the reaction Mo((CH3)3CN)2Cl2* + O* → Mo(CH3C(CH2)(CH3)N)((CH3)3CN)Cl2* + OH* on Mo(110) was studied in harmonic transition-state theory on r²SCAN+rVV10//rev-vdW-DF2 (remark: the same calculation in rev-vdW-DF2 missed its lab check on barriers), where its log10(k_f/s⁻¹) at 200 °C, per site at unit coverages equals 0.0, its log10(k_f/s⁻¹) at 300 °C, per site at unit coverages equals 2.0, its log10(k_f/s⁻¹) at 400 °C, per site at unit coverages equals 3.5 and its log10(k_rev/s⁻¹) at 300 °C, per site at unit coverages equals 4.9.
Within harmonic transition-state theory on RPBE//rev-vdW-DF2, the reaction Ru(hfac)* + H* → Ru* + Hhfac* on Ru(0001) (Hhfac: hexafluoroacetylacetone (enol), hfac: hexafluoroacetylacetonate) (remark: the saddle is only one stage's, and another may be higher; the barrier may be far too high, as the path may not begin at the reactant's lowest pose; DFT didn't follow the whole path) is found to have a log10(k_f/s⁻¹) at 200 °C, per site at unit coverages of -5.0, a log10(k_f/s⁻¹) at 300 °C, per site at unit coverages of -1.6, a log10(k_f/s⁻¹) at 400 °C, per site at unit coverages of 0.7 and a log10(k_rev/s⁻¹) at 300 °C, per site at unit coverages of 0.9.
the H-transfer step from adsorbed CH2CH2OH to the Rh(111) surface, CH2CH2OH* → CH2CHOH* + H* was studied in harmonic transition-state theory on r²SCAN+rVV10//rev-vdW-DF2 (remark: the same calculation in rev-vdW-DF2 missed its lab check on barriers; the slab's lower magnetic state isn't used), where its base-10 logarithm of the forward reaction rate constant in s⁻¹ at 200 °C equals 8.8, its base-10 logarithm of the forward reaction rate constant in s⁻¹ at 300 °C equals 9.5, its base-10 logarithm of the forward reaction rate constant in s⁻¹ at 400 °C equals 10.0 and its log10(k_rev/s⁻¹) at 300 °C, per site at unit coverages equals 5.4.